DFT results

HSE06 on r2SCAN geometries gives a Zn atom (bonded to 4 O at 1.94 to 2.04 Å) in reduced-density amorphous InGaZnO<sub>4</sub> (ρ = 5.24 g cm⁻³) (quenched structure 7, no defects) (remark: such values missed their lab check; a learned potential made the glass) a ⁶⁷Zn NQCC (C_Q) of -9.0 MHz.